Zr3AlC2 MAX phase (space group P63/mmc) | GGA-PBEsol | calculated band gap E_g: 0.00 eV
HgBeO2 (space group P42/mmc) | HSE06 | calculated band gap E_g: 1.94 eV